formula; space group; case; theory; remark; result
L12 TiPd3; -; -; GGA-PBEsol; -; "DOS near EF (about ±0.2 eV) 0.562 states/eV per atom; mean magnitude of the group velocity on the Fermi surface 2.061 10⁵ m/s"
δ′-niobium(III) nitride; P6_3/mmc; Ba-on-Nb substitution, 1 in 24; HSE06 hybrid DFT; -; DOS near EF (about ±0.4 eV) 0.175 states/eV per atom
BaAgSbSe3; P21/m; -; r2SCAN meta-GGA; -; calculated minimum vertical band gap 0.912 eV
rock salt strontium polonide; -; (001) facet, 6.8 Å film; GGA-PBEsol; -; surface formation energy 0.30 J/m²
V2Te3; R-3; -; GGA-PBEsol; not the ground state; ΔHf -0.29 eV atom⁻¹
K2Pd3Se4; Fmmm; -; SevenNet-0 (machine-learned potential); -; ΔHf -0.73 eV atom⁻¹
Ta2WB6; R-3m; -; MS-PBEl; -; "DOS near EF (about ±0.4 eV) 0.343 states/eV per atom; ΔH_mix relative to TaB2 (P6/mmm) and WB2 (P6/mmm) -0.417 meV per atom"
Zr-Sn-Bi compound Zr6SnBi2; P-62m; (10-10) facet, 20.0 Å film; MACE-MPA-0 (machine-learned potential); -; surface formation energy 1.06 J/m²